Computed values

Q: What does a search for hops corrected in HSE06 (with a learned potential, which alone relaxed some or all structures) give for Li10Mg9Ta4O24 in P1?
A: The HSE06 migration barrier of interstitial Cu along the lowest-energy path is 3.68 eV.

Task: estimate the HSE06 (on a learned potential's structures, which DFT didn't relax again where its forces were small, with any size correction from that potential's own relaxations, and in HSE06's lattice) result for manganese(II) metasilicate in C2/c.
Answer: HSE06 migration barrier of interstitial Cu along the lowest-energy path 0.46 eV

Q: What does HSE06 (on a learned potential's structures, which DFT didn't relax again where its forces were small, with any size correction from that potential's own relaxations, and in HSE06's lattice) give for ZnSn2O5 in Cmcm (ion: Cu, by: interstitial, directions: 1)?
A: The HSE06 migration barrier of interstitial Cu along the lowest-energy path is 1.37 eV.

Q: What does a search for hops corrected in HSE06 (with a learned potential, which alone relaxed some or all structures) give for pyrochlore gadolinium hafnate (ion: Cu, by: interstitial, directions: 1)?
A: The HSE06 migration barrier of interstitial Cu along the lowest-energy path is 1.32 eV.

Task: estimate the HSE06 (on a learned potential's structures, which DFT didn't relax again where its forces were small, with any size correction from that potential's own relaxations, and in HSE06's lattice) result for Mg4VO5 in I4/m.
Answer: HSE06 migration barrier of interstitial Cu along the lowest-energy path 0.26 eV

Q: What does a search for hops corrected in HSE06 (with a learned potential, which alone relaxed some or all structures) give for scandium orthoaluminate in P6_3cm (ion: Cu, by: interstitial, directions: 1) (remark: here with no correction for the supercell's size)?
A: The HSE06 migration barrier of interstitial Cu along the lowest-energy path is 0.74 eV.

Q: What does HSE06 (on a learned potential's structures, which DFT didn't relax again where its forces were small, with any size correction from that potential's own relaxations, and in HSE06's lattice) give for beta-gallium sesquioxide?
A: The HSE06 migration barrier of interstitial Cu along the lowest-energy path is 0.18 eV.

Q: What does HSE06 (on a learned potential's structures, which DFT didn't relax again where its forces were small, with any size correction from that potential's own relaxations, and in HSE06's lattice) give for trirutile magnesium ditantalate (ion: Cu, by: interstitial, directions: 1)?
A: The HSE06 migration barrier of interstitial Cu along the lowest-energy path is 0.48 eV.